Simulation summary

* HgCdTeS (I212121), gap: G0W0, wavelength: 1550, height: 310: MPB, on r²SCAN+rVV10 with the gap of G0W0@r²SCAN least pitch of two waveguides at 1550 nm 1157 nm
* Li3AsO4 (Pmn21): MPB, on r²SCAN with the gap of HSE06 least pitch of two waveguides at 1550 nm 4823 nm